Calculated properties

Within HSE06 ΔSCF on r²SCAN+rVV10 geometries, a C atom (in C12H15HfS; bonded to 3 H and C; one of 2 alike) of the adsorbed product of the step O-Hf(MeCp)2(OMe)* + H2S → O-Hf(MeCp)2(SH)* + MeOH (earlier: Hf(MeCp)2Me(OMe) binds at O-H and loses Me as CH4) on α-cristobalite SiO2(101) with 4.9 single silanols per nm² (coverage 0.61 per nm²) (remark: its lab check passed, but had no case like this; the product may have lower forms) is found to have an E$_B$(C 1s) (adsorbate-free surface E$_{vac}$ = 0, calibrated to one experimental line) of 290.34 eV.